First-principles data

cubic Laves phase V2Zr
functional: GGA-PBE
density of states at the Fermi level: 2.089 states/eV per atom

rhombohedral S4Se3Zn7 in R3m
functional: Stillinger-Weber (force field)
second-order elastic constant C44: 29.32 GPa

tetragonal BaHf2O6Sr in P4/mmm
functional: LDA (VWN)
computed minimum direct band gap: 3.700 eV

rhombohedral BrMn2P in R3m
functional: r²SCAN
Fermi velocity averaged over the Fermi surface: 2.352 10⁵ m/s
largest local magnetic moment (spin contribution): 3.700 μ_B